At the HSE06@PBE level, Cd5ZnTe6 (R3) shows a theoretical smallest direct gap of 1.545 eV.
At the GW (G0W0@LDA) level, α-MgH$_2$ (P4$_2$/mnm) shows a theoretical smallest direct gap of 6.466 eV.